Simulation summary

With HSE06, we obtain for an interstitial H atom complexed with an interstitial F atom in c-diindium trioxide (in its lowest form at each charge) (remark: not checked against measurements) a charge-state +1 relaxation volume, Fermi level pinned to the valence band edge of 10.8 Å³ and a relaxation volume in charge state +1 with the Fermi level at the conduction band minimum of 16.7 Å³.